First-principles data

gas-phase ion-pair formation e⁻ + InMe2(CH2Ph) → InMe(CH2Ph)⁺ + CH3⁻ + e⁻ | ωB97M-V//ωB97X-D3(BJ) (remark: not checked against measurements) | thermochemical threshold energy at 0 K 8.40 eV
e + MoCl2(NH2) → Cl + MoCl(NH2)+ + 2e (dissociative ionization, gas phase) | ωB97M-V//ωB97X-D3(BJ) (remark: not checked against measurements) | thermochemical threshold energy at 0 K 11.88 eV
the gas-phase dissociative electron attachment e⁻ + CH2I → CH2⁻ + I | PBE0-D3(BJ)//ωB97X-D3(BJ) (remark: not checked against measurements) | thermochemical threshold energy at 0 K 2.31 eV
dissociative electron attachment to gas-phase SiHFClI yielding Cl⁻ and SiHFI | ωB97M-V//ωB97X-D3(BJ) (remark: not checked against measurements) | thermochemical threshold energy at 0 K 1.22 eV